Simulation summary

compound  symmetry  system  theory  result
m-HfO2  -  vacancy–S complex (V_O–S_O), charge +1, spin 1/2, on the O site with 3 Hf at a mean 2.08 Å and the O site with 3 Hf at a mean 2.08 Å, about C1 symmetry, nucleus: S with 4 Hf at 2.37 to 2.94 Å, part of the defect, 3.82 Å from the atom with the most spin  HSE06  quadrupole coupling constant (QCC) eQV_zz/h for sulfur-33 8.42 MHz; η_EFG 0.64; integrated spin magnetization in the atom's Voronoi volume 0.080 electrons; local s-channel spin population (PAW-sphere projection) 0.007 electrons; PAW-sphere p spin population of the atom 0.016 electrons; d-orbital spin population in the atom's PAW sphere 0.008 electrons
alpha-quartz SiO2  P3221, no. 154  Sn–S complex (Sn_Si–S_O), charge +1, spin 1/2, about C1 symmetry, nucleus: S with 1 Si at 2.17 Å and 1 Sn at 2.45 Å, part of the defect and with the most spin  DD-PBE0 on HSE06 geometries  quadrupole coupling constant (QCC) eQV_zz/h for sulfur-33 -34.3 MHz; integrated spin magnetization in the atom's Voronoi volume 0.884 electrons
wurtzite ZnO  P63mc  Cu on Zn's site next to S on O's site, charge +2, spin 1/2, about C1 symmetry, nucleus: S with 1 O at 1.65 Å, 1 Cu at 2.18 Å and 2 Zn at 2.38 to 2.41 Å, part of the defect, 2.18 Å from the atom with the most spin  r2SCAN on HSE06 geometries  quadrupole coupling constant (QCC) eQV_zz/h for sulfur-33 -43.8 MHz; integrated spin magnetization in the atom's Voronoi volume 0.212 electrons